Calculated properties

[r2SCAN molecular dynamics] Cl-modified Mo(110) (7.2 Cl nm⁻² added to the bare surface), recoil ejection of MoCl from the surface, MoCl kicked as a unit along the outward surface normal, shared ligands included, bound by 10 Mo-Mo, 1 Mo-Cl and 2 Cl-Mo bonds, Mo 1.90 Å below the topmost atom, 0.84 nm² supercell, T = 0 K, one 10.42 eV recoil trajectory: kinetic energy of the MoCl along the normal (at 14.59 fs) = 9.07 eV, kinetic energy of the MoCl along the normal (at 30 fs) = 6.58 eV, kinetic energy of the MoCl along the normal (at 44.56 fs) = 5.11 eV, kinetic energy of the MoCl along the normal (at 67.12 fs) = 3.77 eV, kinetic energy of the MoCl along the normal (at 88.94 fs) = 2.75 eV, kinetic energy of the MoCl along the normal (at 115.12 fs) = 1.84 eV